{"formula": "MgFeInO4", "sg": "Imma", "xc": "r²SCAN+U", "number of electrons in occupied 2p states per O atom": 5.2, "occupied O 2p band center relative to the valence band maximum [eV]": -2.12}
{"formula": "YPdCuSi2", "sg": "I-4m2", "xc": "r2SCAN", "G [GPa]": 67.9, "Young modulus [GPa]": 174, "Poisson's ratio": 0.28, "mass density [g cm⁻³]": 6.42, "incompressibility K [GPa]": 133, "universal elastic anisotropy index": 0.18}
{"formula": "HfZrMnRh", "sg": "P4mm", "xc": "r2SCAN", "interband contribution to ε_2 at 3 eV": 22, "interband contribution to ε_2 at 5 eV": 12}
{"formula": "Pt2ZrSi", "sg": "Cmcm", "xc": "r2SCAN", "average interband ε₂ between 800 and 2500 nm": 15}
{"formula": "Mg3Ni2In", "sg": "Fd-3m", "xc": "r2SCAN", "Re(ε) at 633 nm": -13, "optical dielectric constant (imaginary part, 633 nm)": 25}
{"formula": "Cs2LiLaAt6", "sg": "Fm-3m", "xc": "r²SCAN+rVV10", "volume per atom [A^3/atom]": 47.8}
{"formula": "C2H8Co3O10S2", "sg": "P2_1/c", "xc": "r²SCAN+rVV10", "average electron effective mass [m_0]": 36.00}
{"formula": "La2Pd4AgSn3", "sg": "P-4m2", "xc": "r2SCAN", "Drude plasma energy ħΩ_p [eV]": 4.03, "Fermi-surface rms average of v_F [×10⁵ m/s]": 4.76, "resistivity–mean free path product (ρλ) [×10⁻¹⁶ Ω m²]": 15.8, "lowest free-carrier plasma energy [eV]": 3.12, "maximum plasma energy ħω_p [eV]": 4.42, "resistivity × MFP along the best axis [×10⁻¹⁶ Ω m²]": 13.4}
{"formula": "IrIn6Sb2", "sg": "P-62m", "xc": "r²SCAN+rVV10", "λ at the reflectance dip [nm]": 410, "reflectance at the dip [%]": 61}
{"formula": "CaNi4Ge2", "sg": "P4_2/mnm", "xc": "r2SCAN", "⟨V_Bader⟩(Ca) [Å³]": 12.2, "⟨V_Bader⟩(Ni) [Å³]": 13.0, "⟨V_Bader⟩(Ge) [Å³]": 16.6}
{"formula": "Ta3Ru2Pt", "sg": "Pmma", "xc": "r2SCAN", "Re(ε) at 633 nm": 4.8, "optical dielectric constant (imaginary part, 633 nm)": 26}
{"formula": "Sr2PdPuO6", "sg": "R-3", "xc": "r2SCAN", "E_above_hull [meV atom⁻¹]": 78, "cohesive energy [eV per atom]": 5.31, "mass density [g cm⁻³]": 7.45, "DFT+SOC formation energy [eV per atom]": -2.542}
{"formula": "perovskite-type TbRh3B", "xc": "r2SCAN", "site-projected moment m(Rh), neglecting 4f moments [Bohr magnetons]": 0.19}
{"formula": "Ca2Ni3Ge2", "sg": "C2/m", "xc": "r2SCAN", "bare Drude plasma energy [eV]": 3.36, "lowest principal unscreened plasma frequency [eV]": 1.21, "ħω of the lowest plasmon [eV]": 14.34, "−Re(ε)/Im(ε) at a wavelength of 633 nm": 0.14, "total solar absorptance of an opaque surface [%]": 46, "daylight transmittance of a 10 nm film [%]": 35}
{"formula": "Sc4P3", "sg": "R-3m", "xc": "r2SCAN", "average Sc Bader charge [e]": 1.41, "average P Bader charge [e]": -1.87}
{"formula": "FeAuCl5", "sg": "P-1", "xc": "r²SCAN+U+rVV10", "Fermi-level density of states [per eV per atom]": 0.041}